First-principles data

| Crystal | Symmetry | System | Method | Remark | Result |
|---|---|---|---|---|---|
| Ca2Ni2OF11 | P1 | close pair | DFT-r2SCAN | - | net spin moment of the cell 2 μB; largest spin moment on one atom 0.855 μB; interaction energy of the pair (negative for attraction) -0.003 eV |
| CsKIn2I4 | P2/m | neutral In vacancy (site 1 of 2), 32-atom cell | r²SCAN+rVV10 | - | net spin moment of the cell 0.998 μB; largest spin moment on one atom 0.087 μB |
| niobium(IV) selenide | P-6m2 | titanium at the niobium position (Ti(Nb)) (site 3 of 3), 1 of 12 replaced | HSE06+D3(BJ) | doubtful: the cells may be in different spin or electronic states, so their differences needn't come from the stated change | net spin moment of the cell 11 μB |
| keatite (silicon dioxide) | - | neutral vacancy on the silicon sublattice (V(Si)) (site 2 of 2), 36-atom supercell | DFT-r2SCAN | - | net spin moment of the cell 4 μB; largest spin moment on one atom 0.764 μB |
| chalcopyrite cadmium germanium diarsenide | - | zirconium at the cadmium position (Zr(Cd)), 1 of 8 replaced | DFT-r2SCAN | - | net spin moment of the cell 1.926 μB; largest spin moment on one atom 0.797 μB |
| corundum-type indium sesquioxide | R-3c | copper at the indium position (Cu(In)), 6.25% Cu substitution | DFT-PBEsol | - | net spin moment of the cell 2 μB; largest spin moment on one atom 0.895 μB |
| La2W3O12 | C2/c | Fe substituting for W (4-fold site), 1 in 6 | N12 | - | net spin moment of the cell 2.001 μB; largest spin moment on one atom 1.109 μB |
| InPb2I5 | Fmmm | neutral vacancy on the iodine sublattice (V(I)) (14-fold site), 32-atom supercell | DFT (LDA) | doubtful | net spin moment of the cell 0.020 μB; largest spin moment on one atom 0.007 μB |
| Cd5Zn3S6Te2 | R3m | neutral vacancy on the sulfur sublattice (V(S)) (site 5 of 6), 48-atom supercell | optPBE-vdW | - | net spin moment of the cell 0.005 μB; largest spin moment on one atom 0.001 μB |
| ordered K0.6Na0.4I | Immm | tellurium at the iodine position (Te(I)) (next to 4 K and 2 Na), 1 of 15 replaced | DFT-PBEsol | - | net spin moment of the cell 1 μB; largest spin moment on one atom 0.535 μB |
| SnGe3Se8 | C2 | P substituting for Se (site 4 of 4), 1 in 24 | DFT-PBEsol | - | net spin moment of the cell 1 μB; largest spin moment on one atom 0.352 μB |
| MnRh5Se8 | I-4m2 | neutral hydrogen interstitial defect (H(i)), 28-atom supercell | DFT-HSE06 | doubtful | net spin moment of the cell 5 μB; largest spin moment on one atom 4.188 μB |
| sulfuric anhydride | P2_1/c | phosphorus at the oxygen position (P(O)) (site 2 of 3), 1 of 24 replaced | DFT (LDA) | - | net spin moment of the cell 1 μB; largest spin moment on one atom 0.377 μB |
| K2Cu3Ge5O14 | P-1 | gallium at the germanium position (Ga(Ge)) (site 3 of 3), 1 of 5 replaced | DFT-PBEsol | - | net spin moment of the cell 2 μB; largest spin moment on one atom 0.475 μB |
| A-site-ordered perovskite YMn3Al4O12 | - | zinc at the manganese position (Zn(Mn)), 1 of 6 replaced | DFT-PBEsol | not the ground state; doubtful | net spin moment of the cell 19 μB |
| ZrNb2MoS8 | P3m1 | neutral vacancy on the sulfur sublattice (V(S)) (site 6 of 8), 36-atom supercell | rVV10 | - | net spin moment of the cell 1.562 μB; largest spin moment on one atom 0.353 μB |
| H2Cu3O2F4 | P21/c | Cl substituting for O, 1 in 8 | BEEF-vdW | not the ground state; doubtful: the moment doesn't fit the electron count, so bands are partly filled on this k-mesh | net spin moment of the cell 10.23 μB; largest spin moment on one atom 0.671 μB |
| Rb3RhH6 | Fm-3m | Sr substituting for Rb (6-fold site), 1 in 12 | DFT-PBEsol | doubtful | net spin moment of the cell 0.407 μB; largest spin moment on one atom 0.035 μB |
| copper(I) tetrathiophosphate | Pmn2_1 | manganese at the copper position (Mn(Cu)) (site 1 of 2), 1 of 12 replaced | DFT-r2SCAN | - | net spin moment of the cell 4 μB; largest spin moment on one atom 3.885 μB |
| InGa5S6 | P3m1 | tin at the indium position (Sn(In)), 1 of 4 replaced | r²SCAN+rVV10 | doubtful | net spin moment of the cell 0.333 μB; largest spin moment on one atom 0.054 μB |
| BaPbOsO6 | P312 | neutral native lead interstitial (Pb(i)), 27-atom supercell | mBEEF | - | net spin moment of the cell 2 μB; largest spin moment on one atom 0.454 μB |
| In3Ga4AlN8 | R3m | lead at the indium position (Pb(In)) (site 2 of 3), 1 of 9 replaced | DFT (LDA) | doubtful | net spin moment of the cell 0.000 μB; largest spin moment on one atom 0.000 μB |
| Ba2LaRh | P4/nmm | yttrium at the barium position (Y(Ba)) (13-fold site), 1 of 16 replaced | r²SCAN+rVV10 | doubtful | net spin moment of the cell 0.061 μB; largest spin moment on one atom 0.112 μB |
| Ga4Al2PAs5 | R3 | neutral vacancy on the aluminum sublattice (V(Al)) (site 2 of 2), 48-atom supercell | r²SCAN+rVV10 | doubtful: the moment doesn't fit the electron count, so bands are partly filled on this k-mesh | net spin moment of the cell 2.25 μB; largest spin moment on one atom 0.256 μB |
| ordered KTe0.5S1.5 | P2_1/c | niobium at the tellurium position (Nb(Te)), 1 of 4 replaced | DFT-PBEsol | doubtful: the moment doesn't fit the electron count, so bands are partly filled on this k-mesh | net spin moment of the cell 0.501 μB; largest spin moment on one atom 0.147 μB |
| ilmenite magnesium metatitanate | - | iridium at the titanium position (Ir(Ti)), 1 of 8 replaced | MVS | - | net spin moment of the cell 1 μB; largest spin moment on one atom 0.692 μB |
| chalcopyrite-type zinc silicon diphosphide | - | tungsten at the silicon position (W(Si)), 1 of 8 replaced | DFT-PBEsol | doubtful: the moment doesn't fit the electron count, so bands are partly filled on this k-mesh | net spin moment of the cell 1.108 μB; largest spin moment on one atom 0.607 μB |
| beta-Al2TiO5 | Cmcm | Te substituting for Al, 1 in 12 | r²SCAN+rVV10 | - | net spin moment of the cell 0.999 μB; largest spin moment on one atom 0.552 μB |
| ordered Mg0.5Cd0.5S | P-4m2 | copper at the magnesium position (Cu(Mg)), 1 of 8 replaced | OFR2 | - | net spin moment of the cell 1 μB; largest spin moment on one atom 0.402 μB |
| ordered PbS0.5Se0.5 | Pmmm | neutral selenium on the lead site (Se(Pb)) (next to 6 Se), 24-atom supercell | HSE03 | doubtful | net spin moment of the cell 0.500 μB; largest spin moment on one atom 0.186 μB |
| Mn23C6 | Fm-3m | - | DFT-PBEsol | doubtful | net spin moment of the cell 11.12 μB; largest spin moment on one atom 1.833 μB |
| CaTi2O4-type magnesium chromite | - | fluorine at the oxygen position (F(O)) (next to 3 Cr and 2 Mg), 1 of 24 replaced | DFT-PBEsol | not the ground state | net spin moment of the cell 35 μB; largest spin moment on one atom 2.462 μB |